Computed values

Crystal & Space group & Theory & CBM effective mass [mₑ] \\
\hline
Sb2SSeTe & R3m & r²SCAN+rVV10 & 0.13 \\
Na4TlCl4Br & R-3m & DFT-PBE & 1.07 \\
Sn2Si9Ge & Fmm2 & vdW-DF2 & 0.19 \\
ScBi2AlO6 & R3 & DFT (LDA) & 0.56 \\